compound & system & method & remark & mean ICOHP of the intact back bonds to N before the modification (lifted surface Ga bonded to 2 Cl of the added atoms) [eV] & mean ICOHP of the intact back bonds to N after the modification (lifted surface Ga bonded to 2 Cl of the added atoms) [eV] \\
\hline
GaN (10-10) surface, bare before adsorption, with 12.2 × 10¹⁴ Cl atoms/cm² adsorbed & A = 0.99 nm² per surface cell & r2SCAN+rVV10 & a rebuilt layer, which a real surface needn't reach; from a provisional projection & -6.55 & -5.56 \\